{"compound": "BiMn2Se", "space_group": "C2/m, No. 12", "method": "SevenNet-l3i5 (machine-learned potential)", "highest zone-centre vibration of the computed cell [cm⁻¹]": 172.4}
{"compound": "ordered In0.8Al0.2P0.2As0.8", "space_group": "R3m, No. 160", "system": "-3% [11-20] uniaxial strain, lateral dimensions fixed", "method": "PBEsol0", "theoretical smallest direct gap [eV]": 1.590, "energy relative to the unstrained cell [meV/atom]": 9.173, "uniaxial stress, positive in tension [GPa]": -3.865}
{"compound": "AuSn2", "space_group": "Fm-3m, No. 225", "method": "OFR2", "density of states within about 0.2 eV of the Fermi level [states/eV per atom]": 0.530}
{"compound": "CsBrF2", "space_group": "Pnnm", "method": "DFT-LDA", "remark": "doubtful", "mean electron effective mass [m_e]": 2.15}